{"formula": "thermal atomic layer deposition of W on W(110) from WOCl4 and SiH4, with WOCl4 dosed first", "case": "doses: 10 Pa for 2 s then 100 Pa for 10 s, with 5 s purges", "xc": "a mean-field microkinetic model on optB88-vdW//rev-vdW-DF2 (worse than guessing on published processes)", "remark": "this model missed its lab check; some by-products' volatility is assumed; self-limited growth, with solid WSi2 favoured", "net W growth per cycle (100 °C) [atoms/nm²]": 0.48}